Calculated properties

- Cl on Se's site beside a vacancy of Se across the layer in free-standing monolayer 2H-MoSe2: HSE06 hybrid DFT (remark: such sites, shapes and spins missed their lab check) shortest Cl–Mo interatomic distance at charge -1 2.41 Å, Bader (QTAIM) charge of the Cl atom, q = -1 -0.61 e
- β-phase Si3N4 (0001) surface with areal densities of 6.0 NH2/nm² and 6.0 NH/nm², band of the symmetric N-H stretch of weakly hydrogen-bonded NH2 bonded to Si (one mode per cell) at the reacting site after the step N-H* + Hf(NEtMe)4 → N-Hf(NEtMe)3* + HNEtMe, simulation cell of 1.5 nm²: rev-vdW-DF2 (remark: such values missed their lab check in r2SCAN+rVV10; the product may have lower forms) ω_harm 3394 cm⁻¹
- reaction Ni(iPr-dad)* → Ni(CH3CH(CH3)NCHCHNC(CH3)CH3)* + H* on Ni/Si-terminated NiSi(010) (axes b < a < c), iPr-dad: 1,4-diisopropyl-1,4-diazabutadiene: RPBE//rev-vdW-DF2 (remark: the surface itself rearranges; may include a sideways shift of the top layer, which this method favours) activation energy from the adsorbed reactant 1.00 eV
- hydroxylated monoclinic HfO2(001) with a bridging OH coverage of 7.6 per nm², in which 1.9 OH per nm² have been replaced by Br, reaction OH(surface) + 1/2 Br2(g) → Br(surface) + 1/2 O2(g) + 1/2 H2(g), cell area 1.05 nm²: rev-vdW-DF2//r2SCAN+rVV10 (remark: not checked against measurements) mean energy of reaction for building up this coverage from zero 1.94 eV
- clean AlN(11-20), neutral As atom on N's site, 1.07 nm² cell: HSE06-D3(BJ)//r2SCAN+rVV10 (remark: its k-points omit Γ, so the gap may be too wide) computed gap of the thin slab with its surface states (with As in the third atomic layer) 3.84 eV, highest occupied level of the slab (with As in the third atomic layer, relative to vacuum) -5.75 eV, lowest unoccupied level of the slab (with As in the third atomic layer, relative to vacuum) -1.91 eV, computed gap of the thin slab with its surface states (with As in the fourth atomic layer) 3.90 eV, highest occupied level of the slab (with As in the fourth atomic layer, relative to vacuum) -5.73 eV, lowest unoccupied level of the slab (with As in the fourth atomic layer, relative to vacuum) -1.83 eV
- hydrogen-passivated germanium (001) surface with 2×1 periodicity, neutral N atom on Ge's site, surface supercell of 1.28 nm²: RPBE//r2SCAN+rVV10 (remark: r2SCAN+rVV10 missed its lab check; includes a rearrangement of the surface; may include the trapping of the dopant's carrier) segregation energy from the ninth to the second atomic layer, negative if favourable -0.57 eV, layer-9-to-layer-3 segregation energy, inter-row position, negative values favour segregation 0.37 eV, E_seg, 9th → 4th layer, between dimer rows (negative if favorable) 0.26 eV
- rutile TiO2, vacancy-magnesium pair (v(O)–Mg(Ti)), charge -1, spin 1/2, about C1 symmetry, nucleus: O with 3 Ti at 1.88 to 2.04 Å, 2.04 Å from the atom with the most spin, mean of 2 alike: r2SCAN on HSE06 geometries (remark: the sign means little, as η is near 1) ¹⁷O quadrupolar coupling constant C_Q 1.13 MHz
- scission of surface-bound RhH(PF3)4 into surface-bound RhH(PF3)3 and PF3 on Rh(111) predosed with H to 7.6 atoms/nm², A = 1.57 nm²: r2SCAN+rVV10//rev-vdW-DF2 (remark: the same calculation in rev-vdW-DF2 missed its lab check on clean surfaces' barriers; the slab's lower magnetic state isn't used; it binds differently on the clean surface; the clean surface's value is doubtful) ΔE_TS relative to the clean surface (gas-phase reference for both) -0.29 eV
- a-In–Ga–Zn–O with cation ratio In:Ga:Zn = 2:1:3, O atom (bonded to 1 In, 1 Ga and 1 Zn; 2.93 Å from the defect) at interstitial H (charge -1; as a hydroxyl; nearest metals Zn at 2.5 Å, Zn at 2.6 Å, In at 2.8 Å, Ga at 3.0 Å and In at 3.2 Å): r2SCAN meta-GGA (remark: such values missed their lab check; a learned potential made the glass; it may ionize in a larger cell; metals trap two of the electrons, and in HSE06 such forms are almost never as stable as charge +1; includes a lasting rearrangement of the glass) electric quadrupole coupling constant C_Q of the O-17 nucleus 4.73 MHz, quadrupolar asymmetry parameter η_Q 0.86
- GaAs (F-43m) with Hg on 3.12% of the Ga sites (6.9×10²⁰ cm⁻³), periodic array of neutral dopants, at the undoped r2SCAN lattice, no spin-orbit coupling: r2SCAN meta-GGA (remark: the same calculation in HSE06 missed its lab check) increase in the optical absorption threshold energy 0.289 eV, hole optical mass 0.416 mₑ, unscreened free-carrier plasma energy 1.51 eV
- hydroxylated α-cristobalite SiO2(101) (single silanols, 4.9 OH/nm²), O atom (in C9H17N2O3Zr; bonded to H and O; donating an H bond to O) of the adsorbed product of the step O-Zr(C5H5)(NMe2)2* + O3 → O-Zr(C5H5)(NMe2)(NMeCH2-OOOH)* (earlier: ZrCp(NMe2)3 binds at O-H and loses NMe2 as HNMe2), at a coverage of 0.61/nm²: r2SCAN on r2SCAN+rVV10 geometries (remark: the product may have lower forms; less sure, as electrons probably drifted into a level that the hole pulls down) q_Bader(O) with the core hole (hole charge included) -0.40 e, change in adsorbate Bader electron population from the ground state to the core-hole state (overestimates electron transfer) 0.10
- bare (111)-oriented platinum surface, ordered monolayer of the sulfonic acid C12H26O3S (R-SO3H → RSO3* + ½ H2, R = dodecyl), 3.75 × 10¹⁴ molecules/cm², 1 per cell: BEEF-vdW on rev-vdW-DF2 geometries (remark: this kind of calculation missed its lab check; such changes were mostly too negative) ΔΦ -0.06 eV
- W [Im-3m], Rh solute substituting for W at the 71° mixed dislocation with Burgers vector 1/2⟨111⟩, b = 1/2⟨111⟩, line direction ⟨111⟩, slip plane (110), defect spacing of 8.2 Å along the line: r2SCAN on PBEsol geometries (remark: this method missed its lab check) E_b to the dislocation, positive if attractive 1.30 eV
- gaseous ZnMe(OtBu), name: (tert-butoxo)(methyl)zinc: binary-encounter-Bethe (BEB) theory on G0W0 levels//ωB97X-D3(BJ) (remark: not checked against measurements) total electron impact ionisation cross-section at 70 eV 19.3 Å², total electron impact ionisation cross-section at 100 eV 19.1 Å², total electron impact ionisation cross-section at 200 eV 15.9 Å², total electron impact ionisation cross-section at 500 eV 9.81 Å², total electron impact ionisation cross-section at 1000 eV 6.12 Å²
- Mn at the Rh(111)/TiN(001) coincidence interface, area per solute 1.00 nm², supercell with 16:11 surface cells, rotation angle 4.3°, in-plane strains in TiN of 2.4% and -0.8%: RPBE (remark: the same calculation in r2SCAN missed its lab check; an idealized interface, with no sites tried inside the TiN) Rice-Wang strengthening energy per solute atom (positive = strengthening, negative = embrittling), solute remaining on the Rh surface 0.00 eV
- amorphous Ga-Zn mixed oxide with a molar Ga-to-Zn ratio of 5:1, Ga atom (bonded to 6 O; 3.41 Å from the defect) at an O vacancy holding two H (charge 0; as two H on metals; the missing O was bonded to 3 Ga; nearest metals Ga at 1.7 Å, Ga at 1.9 Å, Ga at 2.3 Å, Ga at 3.3 Å and Ga at 3.4 Å): HSE06 on r2SCAN geometries (remark: such values missed their lab check; a learned potential made the glass) ⁷¹Ga QCC (C_Q) 27.1 MHz